Simulation summary

formula & symmetry & theory & remark & highest zone-center phonon frequency [cm-1] \\
\hline
Ca$_2$Ge$_3$O$_8$ & C2/m, monoclinic & DFT-r2SCAN & without LO-TO splitting & 710 \\